Calculated properties

- Li3Y3Pd2PtSi3 (Cm), Imm2 order: GGA-PBEsol cell volume per atom 16 Å³ per atom
- ordered ZnS0.2Te0.8 (Imm2): GGA-PBEsol unit-cell parameter a 4.197 Å, cell parameter along the b axis 21.01 Å, c-axis lattice parameter 5.897 Å, mass per unit volume 5.553 g/cc, mean NN distance 2.509 Å
- SO3 (P21/c), +6.75% shear strain between [001] and [010]: LDA electron effective mass 0.78 m₀
- Mo17O47 (P2/m): MACE-MPA-0 (machine-learned potential) cell volume per atom 14 Å³ per atom
- ScAs3Se4Te2 (Cm): B3LYP (remark: doubtful) calculated energy band gap 1.4 eV
- MnPt2Al (Cmmm), +3% biaxial strain in the (010) plane: rVV10 (remark: not the ground state) density of states N(E) averaged over approximately EF ± 0.2 eV 0.558 states/eV per atom, ⟨vF⟩ 4.271 10⁵ m/s, spin polarization ratio near the Fermi energy -7.76 %, highest spin magnetic moment among all atomic sites 3.842 Bohr magnetons, MAE (positive for easy axis) -0.461 meV atom⁻¹, Ku -4.816 MJ/m³
- ordered Zr0.5Ti0.5Te2 (P2/m), +1.2% biaxial strain in the (100) plane: r2SCAN+D3(BJ) (remark: doubtful: the average over energy may be far from the value at the Fermi level itself, and can even change the other way) density of states N(E) averaged over approximately EF ± 0.2 eV 0.309 states/eV per atom
- BaCa2ZnSi2O8 (P-3m1): r²SCAN cell volume per atom 13 Å³ per atom
- AgAlOSe (P4/nmm): HSE (remark: doubtful: it includes the strain energy of another functional's geometry) heat of formation -1.0 eV/atom
- ordered Si0.5Ge0.5 (P-4m2), +1.5% biaxial strain in the (100) plane, other dimensions held: r²SCAN calculated energy band gap 0.6 eV [experiment: Si0.5Ge0.5 (alloy, amorphous): optical gap 1.43 eV (film, hydrogenated a-Si,Ge:H, about 50 at.% Ge, magnetron sputtered, Tauc plot)]
- Ti4CoNi3Si4 (Pm), -4.5% uniaxial strain along [010]: r²SCAN cell volume per atom 13 Å³ per atom
- CoNiSi4 (Pmmn), -1.5% biaxial strain in the (100) plane: LAK density of states N(E) averaged over approximately EF ± 0.4 eV 0.172 states/eV per atom
- NaBrF (I4/mmm), on the lattice of NaClF: WC reciprocal of the direction-averaged inverse hole effective mass 0.963 m₀
- Ge3Pb8C (P3m1): r²SCAN heat of formation 0.5 eV/atom
- CaNb2Se6 (C2/m): GGA-PBEsol bulk elastic modulus 34 GPa
- WTi3O8 (Immm), -1.2% biaxial strain in the (001) plane: GGA-PBEsol spin polarization ratio near the Fermi energy 9.33 %, highest spin magnetic moment among all atomic sites 0.217 Bohr magnetons
- MgLa2ZrO6 (R-3): r²SCAN cell volume per atom 13 Å³ per atom
- Ta2NbWSe8 (Pmm2): LDA (remark: doubtful: it includes the strain energy of another functional's geometry) heat of formation -0.8 eV/atom
- Ga2Te5 (C2/m): MACE-MPA-0 (machine-learned potential) (remark: doubtful: it relaxed to a cell whose proportions differ from the given one's by over 8%) cell volume per atom 32 Å³ per atom
- Ru2Al3 (I4/mmm): HSE cell volume per atom 13 Å³ per atom
- Ti2NbTe4 (C2/m), +0.75% biaxial strain in the (001) plane: PBEsol+DMFT calculated energy band gap 0.0 eV
- ordered HgSe0.125Te0.875 (R3m): PBEsol+D3 (remark: doubtful: it includes the strain energy of another functional's geometry) heat of formation 0.0 eV/atom
- PtFe2CoNi (P4mm): HISS calculated energy band gap 0.0 eV
- Nb8In (I4/mmm): PET-OMAD-S (machine-learned potential) bulk elastic modulus 142 GPa
- SrMg2Cd2 (I4/mmm): r²SCAN (remark: without LO-TO splitting) ω_max(Γ) 219 cm^-1
- RbAlS2 (Immm): r2SCAN+D3(BJ) reciprocal of the direction-averaged inverse hole effective mass 1.393 m₀, 50th-percentile optical transition energy 7.772 eV
- SnTiMoS6 (P3m1): rVV10 cell volume per atom 21 Å³ per atom
- C16H28N2O2Zn (C2): HSE06+D3 calculated lowest direct bandgap 3.959 eV
- PbBi2O6 (P-31m): r²SCAN elastic modulus C13 56.21 GPa, elastic modulus C33 81.43 GPa, elastic modulus C44 37.38 GPa, Voigt-Reuss-Hill Poisson ratio ν_VRH 0.314, polycrystalline P-wave velocity 4.046 km/s, S-wave velocity of the polycrystalline material 2.106 km/s
- HoGa2 (Fd-3m): GGA-PBEsol calculated energy band gap 0.0 eV
- Mn4Fe (I4/m): BLYP net spin moment 1.1 μB/atom
- Na2BaIrO4 (I-4m2): GGA-PBEsol highest spin magnetic moment among all atomic sites 1.522 Bohr magnetons